DFT results

According to HSE06, C-face 3C-SiC(111) with a mixed termination of 1/3 CCH, 1/3 CN and 1/3 H under +0.8% strain has an electron affinity energy of 5.46 eV.